Within r²SCAN on HSE06 geometries, a Ru substitutional on Al (Ru_Al) in α-Al2O3 (charge +1, spin 1, about C1 symmetry, nucleus: Al with 6 O at 1.83 to 2.00 Å, 2.85 Å from the atom with the most spin) (remark: the isotropic part lacks core polarization) is found to have an a_iso(²⁷Al) of 4.95 MHz and a ²⁷Al dipolar hyperfine coupling b (A_∥ = a_iso + 2b) of 0.92 MHz.